Computed values

Formula & Symmetry & Case & Functional & Remark & Result & observed \\
\hline
2H-SnS2 & P-3m1 & sheet, 2 layers & LDA & - & EA 5.42 eV & SnS2 (P-3m1): electron affinity = 4.16 eV (single crystal, 300 K, slight surface contamination, possible band bending, XPS and IPES) \\
HfSeTe & P3m1 & freestanding sheet, thickness of 3 layers & rev-vdW-DF2 & - & cleaving energy 0.37 J m-2 & - \\
wurtzite aluminum nitride & P6$_3$mc & (10$\bar{1}$0) face, 10.9-Å-thick slab & PBE & - & surface energy σ 2.12 J m-2 & - \\
Hf$_3$C$_2$N & C2/m & - & PBEsol & - & cell parameter a 5.593 Å; b lattice parameter 9.698 Å; c-axis lattice parameter 3.233 Å & - \\
ScInGa$_2$O$_6$ & R3 & - & SevenNet-0 (machine-learned potential) & - & elastic tensor component C$_{44}$ 60.66 GPa & - \\
In$_2$AlP$_3$ & Cc & (010) face, 3.5-Å-thick slab & LDA & - & EA 3.56 eV & - \\
Sc$_2$Co & I4/mcm & (101) face, 10.5-Å-thick slab & PBE & - & density of states within about 0.2 eV of the Fermi energy 1.230 states/eV per atom & - \\
CuNi$_7$ & Fm$\bar{3}$m & - & r2SCAN & - & density of states within about 0.4 eV of the Fermi energy 1.111 states/eV per atom; spin polarisation near the Fermi level -73.32 %; largest atomic spin magnetic moment 0.837 μ_B & - \\
TaTiRu2 & P4/mmm & - & PBEsol & doubtful: it includes the strain energy of another functional's geometry & formation enthalpy -0.52 eV per atom & - \\
Sn3Si5 & P1 & neutral Si-on-Sn antisite (next to 2 Si and 2 Sn), 32-atom cell, Si-rich & PBE & doubtful: it includes the strain energy of another functional's geometry & defect formation energy -0.08 eV & - \\
tin dioxide & - & point defect In$_\text{Sn}$ in a sheet, x_In = 14.3% & HSE06 & - & workfunction 8.88 eV & - \\
Mg2ZnPd & Fm-3m & (110) surface, 11.4 Å film & MACE-MPA-0 (machine-learned potential) & - & surface energy σ 0.85 J m-2 & - \\
InScAlN3 & P3m1 & neutral N vacancy (next to 3 In and 3 Sc), 24-atom cell & r2SCAN & - & average nearest-neighbor outward relaxation at the defect site -0.001 Å; maximum host-atom displacement 0.055 Å & - \\
MgZn$_2$O$_3$ & P$\bar{3}$m1 & point defect Mg$_\text{Zn}^{0}$, biaxially strained by +3% in the (0001) plane ({111} in cubic notation), cell of 24 atoms, elemental reference states & PBEsol & - & defect formation energy -2.83 eV & - \\
ordered Mg$_{0.5}$Cd$_{0.25}$Zn$_{0.25}$O & P4mm & point defect V$_\text{Zn}^{0}$, 32 atoms per supercell, pure elements as reference & PBE & - & defect formation energy 3.41 eV & - \\
hexagonal close-packed ruthenium & - & (10$\bar{1}$0) face, 7.0-Å-thick slab & LDA & - & workfunction 5.21 eV & work function = 4.6 eV (single crystal, (10-10) face, recommended from several methods) \\
Ga$_3$AlGeO$_8$ & Cm & point defect V$_\text{O}^{0}$ (site 5 of 8), 26 atoms/cell & PBEsol & - & calculated largest gap near E$_F$ 1.680 eV; calculated E$_{LUMO}$ − E$_{HOMO}$ 1.680 eV & - \\
GeBiSbTe4 & R3m & - & optB88-vdW & without LO-TO splitting & highest-frequency Γ mode without LO–TO splitting 166 cm⁻¹ & - \\
W$_2$MoGe$_2$Si$_4$ & Fmm2 & (100) face, 4.6-Å-thick slab & r2SCAN & - & surface energy σ 2.02 J m-2 & - \\
InAlAsP & P3m1 & (11-20) surface, 8.2 Å film & HSE06@PBE & - & calculated energy band gap 2.38 eV & - \\
CSi$_3$ & R3m & (11$\bar{2}$0) face, 10.0-Å-thick slab & WC & doubtful: it includes the strain energy of another functional's geometry & surface energy σ 1.01 J m-2 & - \\
ordered In$_{0.5}$Ga$_{0.5}$AlO$_3$ & R3 & point defect Zn$_\text{Al}$ (site 2 of 2), substitution level 1/8 & PBE & doubtful & net μ$_{spin}$ per cell 1 μ_B & - \\
ordered Ga$_{0.8}$Al$_{0.2}$As & Cm & - & PBE & - & orientationally averaged effective hole mass (harmonic average) 0.076 m_e & - \\
beta-indium monoselenide & P6$_3$/mmc & freestanding sheet, thickness of 2 layers & PBE+D3(BJ) & - & cleaving energy 0.30 J m-2 & - \\
Ga$_4$Al$_2$P$_3$As$_3$ & Cm & - & PBEsol & - & conduction-band effective mass 0.09 m_e & - \\
Ge$_2$NBr & Pmn2$_1$ & freestanding sheet, 1L & HSE06@PBE & - & calculated smallest valence-to-conduction band gap at the same k-point 1.700 eV & - \\
Au$_4$Ag & Immm & (001) face, 7.4-Å-thick slab & EAM (force field) & - & surface energy σ 1.23 J m-2 & - \\
CuAgIn$_2$Se$_4$ & I$\bar{4}$ & - & LDA & - & V/N 25.1 Å³ per atom & - \\
YScAs$_2$ & P4/mmm & (110) face, 11.2-Å-thick slab & PBEsol & - & workfunction 4.17 eV & - \\
titanium & Fm$\bar{3}$m & (111) face, 14.2-Å-thick slab & PBE & - & workfunction 4.48 eV & Ti (P63/mmc): work function = 4.45 eV (photoelectric) \\
In5P3Sb2 & R3m & - & r2SCAN & - & formation enthalpy -0.26 eV per atom & - \\
Au$_2$WS$_4$ & P$\bar{4}$2m & freestanding sheet, 1L & HSE06@PBE & - & calculated smallest valence-to-conduction band gap at the same k-point 2.007 eV & - \\